{"compound": "H_i defect in amorphous Ga-Zn oxide, cation ratio Ga:Zn = 1:5", "system": "150-atom supercell, sample 3, E_F at the CBM, referenced to ½H2", "method": "r2SCAN meta-GGA", "remark": "a learned potential made the glass; the activation energy is too high, to judge by measurements", "E_form,min + E_mig (long-range), charge +1 [eV]": 0.10}
{"compound": "O-vacancy defect in an a-In-Ga-O film composition of In:Ga = 3:1 (atomic)", "system": "180-atom supercell, sample 4, E_F at the CBM, referenced to ½O2", "method": "HISS", "remark": "a learned potential made the glass; not checked against measurements; the highest saddle's energy is only estimated; corrected for the glass's own relaxation; a lower path may be missing", "E_form,min + E_mig (long-range), charge +2 [eV]": 3.24}
{"compound": "interstitial H in amorphous In-Ga-Zn oxide (In:Ga:Zn = 2:1:2)", "system": "161-atom sample no. 1, Fermi level at the conduction band minimum, against ½H2", "method": "r2SCAN meta-GGA", "remark": "a learned potential made the glass; the activation energy is too high, to judge by measurements", "E_form,min + E_mig (long-range), charge +1 [eV]": -0.03}
{"compound": "an O vacancy in amorphous In-Ga oxide (In:Ga = 1:5)", "system": "180-atom sample no. 4, Fermi level at the conduction band minimum, against ½O2", "method": "r2SCAN meta-GGA", "remark": "a learned potential made the glass; not checked against measurements; corrected for the glass's own relaxation", "E_form,min + E_mig (long-range), charge +2 [eV]": 3.94}
{"compound": "H_i in low-density a-InGaZnO4 (ρ = 5.53 g/cm³)", "system": "168-atom supercell, sample 8, E_F at the CBM, referenced to ½H2", "method": "HISS", "remark": "a learned potential made the glass; the activation energy is too high, to judge by measurements", "E_form,min + E_mig (long-range), charge +1 [eV]": 0.94}
{"compound": "interstitial H in amorphous In-Ga-Zn oxide (In:Ga:Zn = 3:1:1)", "system": "168-atom sample no. 7, Fermi level at the conduction band minimum, against ½H2", "method": "DD-PBE0", "remark": "a learned potential made the glass; the activation energy is too high, to judge by measurements", "E_form,min + E_mig (long-range), charge +1 [eV]": 0.13}
{"compound": "O-site vacancy in amorphous quaternary In–Ga–Zn–O, In:Ga:Zn = 4:2:3", "system": "168-atom supercell, sample 6, E_F at the CBM, referenced to ½O2", "method": "HISS", "remark": "a learned potential made the glass; not checked against measurements; corrected for the glass's own relaxation", "E_form,min + E_mig (long-range), charge +2 [eV]": 4.13}
{"compound": "interstitial H in amorphous In-Ga-Zn oxide (In:Ga:Zn = 1:2:1)", "system": "mean over samples, Fermi level at the conduction band minimum, against ½H2", "method": "HISS", "remark": "a learned potential made the glass; the activation energy is too high, to judge by measurements", "E_form,min + E_mig (long-range), charge +1 [eV]": 0.88}
{"compound": "H_i defect in amorphous Ga-Zn oxide, cation ratio Ga:Zn = 2:1", "system": "averaged over samples, E_F at the CBM, relative to ½H2", "method": "r2SCAN meta-GGA", "remark": "a learned potential made the glass; the activation energy is too high, to judge by measurements", "E_form,min + E_mig (long-range), charge +1 [eV]": 0.70}
{"compound": "interstitial H in amorphous In-Zn oxide (In:Zn = 1:2)", "system": "mean over samples, Fermi level at the conduction band minimum, against ½H2", "method": "HISS", "remark": "a learned potential made the glass; the activation energy is too high, to judge by measurements", "E_form,min + E_mig (long-range), charge +1 [eV]": 0.38}
{"compound": "interstitial hydrogen in amorphous indium gallium tin oxide (In:Ga:Sn = 4:1:1)", "system": "155-atom supercell, sample 1, E_F at the CBM, referenced to ½H2", "method": "DD-PBE0", "remark": "a learned potential made the glass; the activation energy is too high, to judge by measurements", "E_form,min + E_mig (long-range), charge +1 [eV]": 0.27}
{"compound": "interstitial hydrogen in amorphous indium gallium zinc oxide (In:Ga:Zn = 4:1:1)", "system": "174-atom supercell, sample 5, E_F at the CBM, referenced to ½H2", "method": "HSE06 (relaxed in HSE06)", "remark": "a learned potential made the glass; the activation energy is too high, to judge by measurements", "E_form,min + E_mig (long-range), charge +1 [eV]": 0.01}